Simulation summary

At the HSE06 level, MgCaS2 in R-3m shows a calculated lowest direct bandgap of 4.69 eV.
According to r2SCAN, Th3P4-type La3Se4 has a crystallographic density Dx of 6.45 g cm⁻³, an energy above the convex hull of competing phases of 18 meV atom⁻¹, a cohesive energy Ec of 5.43 eV/atom and a total DOS at the Fermi energy of 0.97 per eV per atom.
According to r2SCAN, the (100) surface of MgZnGa2 in Pnma has a vacuum work function of 3.7 eV.
At the r2SCAN level, AlCo3Si5 in C2/c shows a minimum plasma frequency over polarization directions of 4.83 eV and a second-largest principal plasma energy ħω_p as a fraction of the largest of 0.88.
According to HSE06, Ag3LaS3 in R-3 has a net magnetization of 0.0 μB per atom.
According to the Boltzmann equation for a metal (on r2SCAN's electron-phonon coupling, with PBEsol's spin-orbit correction), Ta2GaC MAX phase in P63/mmc has a conduction-electron mean free path at 300 K calculated with r2SCAN plus any correction for spin-orbit interaction of 6.8 nm, a phonon-limited electrical resistivity at 300 K of 21.96 μΩ cm, a ρ(300 K) for 8 nm × 8 nm wire (r2SCAN, SOC-corrected where applicable) of 25.7 μΩ cm, a τ_Drude (300 K, r2SCAN, SOC-corrected where applicable) of 9.4 fs, a r2SCAN electrical resistivity anisotropy ratio (max/min, including any SOC correction) of 4.40 and a lowest principal value of ρe-ph at 300 K from r2SCAN with any correction for spin-orbit interaction of 16.31 μΩ cm.
At the AMSET, without screening, in r2SCAN with spin-orbit coupling level, Ga4GeSb2Te in I-42m (temperature: 600, carriers: electrons, doping: 19) shows an n-type Seebeck coefficient S (10¹⁹ cm⁻³, 600 K, AMSET) of -223 uV/K.
According to G0W0 from r2SCAN, hafnium digermanide (HfGe2) in P6_222 (start: r²SCAN) has a τe at 2 eV (G₀W₀) of 12.6 fs, an electron IMFP at 2 eV (G0W0) of 7.6 nm, a quasihole lifetime at 2 eV from one-shot GW of 6.7 fs, a hot-hole inelastic mean free path λh at 2 eV from one-shot GW of 2.9 nm and an electron IMFP at 5 eV (G0W0) of 1.0 nm.
At the DD-r2SCANH with spin-orbit coupling level, HgAs2O6 in P-31m shows a bandgap difference (lowest direct − fundamental, DD-r2SCANH) of 0.85 eV.
According to r2SCAN+rVV10, the (10-13) facet of HfTlSe2 in P-3m1 has a surface energy of 0.6 J m-2.
At the a thermal average over PBEsol's bands (fitted to HSE06's) level, LN-type zinc metastannate shows a HSE06 conductivity effective mass of electrons of 0.245 m_e.
According to HSE06, InCd2AgS4 in Cm has a net magnetization of 0.0 μB per atom.
According to r2SCAN, GaMg7 in P-6m2 has an average volume per atom of 21 A^3/atom.
At the r2SCAN level, W3InMn2Se8 in Cm shows a crystallographic density Dx of 7.56 g cm⁻³, an energy above the convex hull of competing phases of 204 meV atom⁻¹ and a cohesive energy Ec of 4.27 eV/atom.
According to r2SCAN, rhombohedral nickel subsulfide has a bulk modulus B of 139 GPa.
At the r2SCAN level, the (023) facet of Hf3Si in Cmcm shows a vacuum work function of 4.0 eV.